Simulation summary

## tetragonal Ga2MoO6 (space group No. 136), aluminum in an interstitial position (Al_i)
the study of a defect in HSE06 (with r2SCAN's lattice and size correction) results
distance of the deepest charge transition level from the closer band edge, calculated with HSE06: 0.13 eV

## trigonal Pt5Au4 (space group No. 164)
r2SCAN+rVV10 results
mean atomic volume: 16.1 Å^3/atom

## tetragonal ZrOTe (space group No. 129)
G0W0 from r2SCAN results
calculated G₀W₀ quasiparticle band gap: 1.51 eV

## monoclinic GePN3 (space group No. 9)
DFT-HSE06 results
net magnetization: 0.00 Bohr magnetons per atom

## orthorhombic CsLuZnS3 (space group No. 63)
DFT-HSE06 results
calculated energy band gap: 3.67 eV

## trigonal Bi2In2Se5 (space group No. 156)
r2SCAN+rVV10 results
formation energy from the elements: -0.53 eV per atom

## orthorhombic MnFeGa2 (space group No. 47)
DFT-r2SCAN results
maximum on-site magnetic moment: 3.36 μB
magnetisation μ_0M: 0.00 T
spin polarization ratio at the Fermi energy (absolute value): 0.00 %
min(E_non-FM) − E_FM: -73 meV per magnetic atom

## rhombohedral Zr6ON (space group No. 155)
DFT-r2SCAN results
mean atomic volume: 18.1 Å^3/atom

## hexagonal CaIn2 (space group No. 194)
DFT-r2SCAN results
elongation ratio of the Wulff shape: 1
equilibrium morphology flatness: 1.06
fraction of the Wulff shape covered by the predominant {hkl} family: 53 %
weighted surface energy of the Wulff shape: 0.81 J/m^2
formation energy of a 5-nanometer particle: -0.422 eV per atom
equilibrium crystal shape (ECS) sphericity Ψ: 0.96

## rhombohedral WBSe (space group No. 166)
r2SCAN+rVV10 results
mean atomic volume: 14.3 Å^3/atom

## hexagonal Co3GaSn2 (space group No. 191)
DFT-r2SCAN results
maximum on-site magnetic moment: 1.19 μB
magnetisation μ_0M: 0.00 T
spin polarization ratio at the Fermi energy (absolute value): 0.00 %
min(E_non-FM) − E_FM: -30 meV per magnetic atom

## trigonal LaMgNi2Si2(10-12) surface (space group No. 164)
RPBE results
RPBE adsorption energy of O: -1.59 eV
RPBE E_ad(OH): -0.94 eV
RPBE adsorption energy difference ΔE_O − ΔE_OH: -0.65 eV

## monoclinic W2N3 (space group No. 8), carbon in an interstitial position (C_i)
DFT-r2SCAN results
binding energy (BE) of one additional C atom: -3.99 eV
volume occupied by a single inserted C atom: 7.1 Å³
net cell magnetic moment change ΔM for one added C atom: 0.00 μB

## monoclinic BiSb3S6(10-3) surface (space group No. 11)
r2SCAN+rVV10 results
E_surf: 0.33 J/m^2

## tetragonal HfNbO4 (space group No. 109)
DFT-r2SCAN results
maximum on-site magnetic moment: 0.46 μB
magnetisation μ_0M: 0.00 T

## rhombohedral Ca3Al2O6(01-12) surface (space group No. 148), atoms: as cut
HSE06, as a correction to r2SCAN results
HSE06 ionization potential: 5.47 eV
depth of the HSE06 conduction band minimum below the vacuum level: 0.55 eV